Calculated properties

Compound	System	Method	Remark	Result
bcc Cr(110) on top of cubic CoAl(110)	-	r2SCAN+rVV10	-	work of separation per unit area 5.85 J/m²; smallest cross-interface atomic separation 2.52 Å; contact potential difference V$_{CPD}$ 0.13 eV
film of L12-ordered CuAu$_{3}$(111) on rhombohedral Bi$_{2}$Se$_{3}$(0001)	-	r2SCAN+rVV10 with HSE06 band edges	this method failed a lab check: a barrier's change between two metals on one substrate	Schottky barrier to the valence band 1.03 eV
diamond(100)/TiGe$_{2}$ interface	-	r2SCAN with HSE06 band edges	this method failed its lab check	Schottky barrier to the conduction band 3.71 eV; Schottky barrier to the valence band 1.58 eV
In(101)/1L WSi$_{2}$N$_{4}$ junction	-	r2SCAN+rVV10	-	unrelaxed work of separation W$_{sep}$ 0.311 J/m²; interfacial spacing 3.545 Å; contact work function 3.934 eV; vacuum-level shift ΔE$_{vac}$ upon sheet adsorption -0.302 eV
Fm-3m Cs2TeBr6(111) on P63/mmc MoTe2(0001)	-	r2SCAN+rVV10	-	work of separation per unit area 0.25 J/m²; smallest cross-interface atomic separation 3.77 Å; dipole potential step across the interface -0.16 eV
H interstitial at the interface between TiC(111) and 4H-SiC(000$\bar{1}$)	3.05×10¹⁴/cm²	r2SCAN	the reference site may not be converged; a lone dopant may differ; an idealized interface; this method failed its lab check on Si and Ge	E$_{seg}$ (bulk 4H-SiC → interface) -1.89 eV; dopant energy at the interface relative to that in bulk TiC 0.16 eV; impurity energy difference between bulk TiC and bulk 4H-SiC, E(TiC) − E(4H-SiC) -2.05 eV
Pmn21 Ag3PS4(010) on R-3m RbTbSe2(0001)	-	r2SCAN+rVV10 with HSE06 band edges	4f levels left out	VBO (Ag$_{3}$PS$_{4}$ relative to RbTbSe$_{2}$) -2.29 eV; CBO (Ag$_{3}$PS$_{4}$ relative to RbTbSe$_{2}$) -2.54 eV
2D heterostructure WSeTe/PtSTe	-	HSE06 with r2SCAN's spin-orbit shift	-	computed band gap of PtSTe 1.230 eV; computed band gap of WSeTe 1.493 eV